| crystal | system | method | remark | titanium 2p3/2 core-electron binding energy shift (ΔCEBE) from the same level in the substrate [eV] | initial-state Ti 2p3/2 chemical shift referenced to the substrate signal [eV] | final-state (screening) contribution to the Ti 2p3/2 binding energy shift from the substrate line [eV] |
|---|---|---|---|---|---|---|
| clean TiN(100) surface | surface Ti atom (bonded to 5 N, and to O of the adsorbate; 0.5 Å above the adsorbate-free surface's top heavy atom) beside adsorbed atomic O, θ = 0.86 nm⁻² | r2SCAN ΔSCF on r2SCAN+rVV10 geometries | its lab check passed, but had no case like this; a bond of the surface opens | 0.35 | -0.54 | 0.89 |